Simulation summary

Within a mean-field microkinetic model on rev-vdW-DF2 (worse than guessing on published processes), thermal ALD of Rh on Rh(111) using Rh(CH2CHCH2)3 and N2O (doses: 10 Pa for 2 s then 100 Pa for 10 s, with 5 s purges) (remark: this model missed its lab check; the model has no sink for the precursor's carbon, so any that stays limits growth; no growth of Rh, with solid C favoured; that may be false, as this functional puts deposition too far uphill; not yet steady) is found to have a net per-cycle Rh growth at 200 °C of 0.086 atoms/nm².